DFT results

Sc3InAlN5 (R3m, No. 160), neutral vacant N site (site 5 of 5), relative to the pure elements, supercell of 30 atoms
functional: DFT-PBE
defect formation energy: 3.23 eV

strontium boride (SrB6) (Pm-3m, No. 221), La substitutional on Sr, 1 of 8 replaced
functional: DFT-r2SCAN
lattice constant a: 4.184 Å
mean distance from the doped site to its 24 nearest neighbours: 3.073 Å
change in volume per atom: -0.490 %